[r2SCAN meta-GGA] CuFeCrSe4 (copper iron chromium selenide) (space group No. 91): nearest neighbours (Cu–Se) = 2.37 Å, nearest neighbours (Fe–Se) = 2.45 Å, nearest neighbours (Cr–Se) = 2.52 Å
[r2SCAN+rVV10] SbAsP2 (space group No. 160): nearest neighbours (As–P) = 2.44 Å, nearest neighbours (Sb–P) = 2.56 Å
[r2SCAN+rVV10] K2NaOI (space group P4/mmm): nearest neighbours (Na–O) = 2.28 Å, nearest neighbours (K–O) = 2.68 Å, nearest neighbours (K–I) = 3.52 Å
[r2SCAN meta-GGA] BaLa2RuO7 (space group P21/c): nearest neighbours (Ru–O) = 1.87 Å, nearest neighbours (La–O) = 2.36 Å, nearest neighbours (Ba–O) = 2.66 Å
[r2SCAN meta-GGA] Ni5Zn2Si (nickel zinc silicide) (space group No. 139): nearest neighbours (Ni–Ni) = 2.40 Å, nearest neighbours (Ni–Si) = 2.40 Å, nearest neighbours (Ni–Zn) = 2.49 Å
[r2SCAN+rVV10] Cs2NbNiS4 (cesium niobium nickel sulfide) (space group No. 70): nearest neighbours (Ni–S) = 2.28 Å, nearest neighbours (Nb–S) = 2.29 Å, nearest neighbours (Cs–S) = 3.57 Å
[r2SCAN meta-GGA] Sr2CeTa2N6 (strontium cerium tantalum nitride) (space group No. 139): nearest neighbours (Ta–N) = 1.88 Å, nearest neighbours (Ce–N) = 2.48 Å, nearest neighbours (Sr–N) = 2.58 Å
[r2SCAN meta-GGA] intermetallic Ni2RhPt5 (space group No. 55): nearest neighbours (Ni–Pt) = 2.67 Å, nearest neighbours (Rh–Pt) = 2.68 Å, nearest neighbours (Pt–Pt) = 2.71 Å
[r2SCAN+rVV10] Cs2CdSnSe4 (cesium cadmium tin selenide) (space group No. 121): nearest neighbours (Sn–Se) = 2.56 Å, nearest neighbours (Cd–Se) = 2.71 Å, nearest neighbours (Cs–Cs) = 3.57 Å
[r2SCAN meta-GGA] intermetallic Ca5ScZn6 (space group No. 65): nearest neighbours (Sc–Zn) = 2.91 Å, nearest neighbours (Ca–Zn) = 3.02 Å
[r2SCAN+U] Fr2KCrF6 (francium potassium chromium fluoride) (space group No. 225): nearest neighbours (Cr–F) = 1.93 Å, nearest neighbours (K–F) = 2.62 Å, nearest neighbours (Fr–F) = 3.24 Å
[r2SCAN meta-GGA] La3Cu2Zn2Si4 (lanthanum copper zinc silicide) (space group No. 71): nearest neighbours (Cu–Si) = 2.36 Å, nearest neighbours (Zn–Si) = 2.55 Å, nearest neighbours (La–Cu) = 3.15 Å, nearest neighbours (La–Si) = 3.19 Å
[r2SCAN+rVV10] Tl3Ac2SbTe6 (space group No. 12): nearest neighbours (Sb–Te) = 3.11 Å, nearest neighbours (Ac–Te) = 3.31 Å, nearest neighbours (Tl–Te) = 3.42 Å
[r2SCAN meta-GGA] Ca4CePa3N8 (space group R-3m): nearest neighbours (Pa–N) = 2.36 Å, nearest neighbours (Ce–N) = 2.49 Å, nearest neighbours (Ca–N) = 2.52 Å
[r2SCAN meta-GGA] intermetallic Cu4Au (space group No. 87): nearest neighbours (Cu–Cu) = 2.54 Å, nearest neighbours (Cu–Au) = 2.64 Å
[r2SCAN+rVV10] C8H12ClN3O3S (space group No. 4): nearest neighbours (H–Cl) = 2.08 Å
[r2SCAN+rVV10] RbKMgCl4 (rubidium potassium magnesium chloride) (space group No. 107): nearest neighbours (Mg–Cl) = 2.46 Å, nearest neighbours (K–Cl) = 3.15 Å, nearest neighbours (Rb–Cl) = 3.16 Å
[r2SCAN meta-GGA] Rb4(O2)3 (rubidium sesquioxide) (space group No. 1): nearest neighbours (O–O) = 1.37 Å, nearest neighbours (Rb–O) = 2.76 Å
[r2SCAN meta-GGA] intermetallic TiFe4Ga (space group No. 216): nearest neighbours (Fe–Fe) = 2.37 Å, nearest neighbours (Fe–Ga) = 2.79 Å, nearest neighbours (Ti–Fe) = 2.80 Å
[r2SCAN meta-GGA] FeRh8 (space group I4/mmm): nearest neighbours (Rh–Rh) = 2.66 Å, nearest neighbours (Fe–Rh) = 2.67 Å
[r2SCAN meta-GGA] intermetallic Ca3Ir4Sn13 (space group No. 223): nearest neighbours (Ir–Sn) = 2.67 Å, nearest neighbours (Sn–Sn) = 2.97 Å, nearest neighbours (Ca–Sn) = 3.43 Å
[r2SCAN+rVV10] Y3Ru2 (space group I4/mmm): nearest neighbours (Y–Ru) = 2.86 Å
[r2SCAN meta-GGA] SrMnGa2Ge (strontium manganese gallium germanide) (space group No. 123): nearest neighbours (Mn–Ge) = 2.35 Å, nearest neighbours (Mn–Ga) = 2.36 Å, nearest neighbours (Sr–Ga) = 3.33 Å
[r2SCAN meta-GGA] LiBePO4 (space group R3): nearest neighbours (P–O) = 1.53 Å, nearest neighbours (Be–O) = 1.61 Å, nearest neighbours (Li–O) = 1.90 Å